Computed values

crystal, system, method, remark, result
monoclinic zirconium oxide, "migration of the Cu interstitial, +2 charge state, unpaired electrons: 1", r²SCAN, this method missed its lab check, migration energy barrier for 3D percolation 2.97 eV
chalcopyrite AIS, "N atom occupying a S lattice site, in the growth regime where the defect forms most readily", r2SCAN with HSE06 band edges, -, "defect formation energy ΔHD,q (q = +1, EF = EV) 3.88 eV; defect formation energy ΔHD,q (q = 0, EF = EV) 3.52 eV; defect formation energy ΔHD,q (q = -1, EF = EV) 4.26 eV"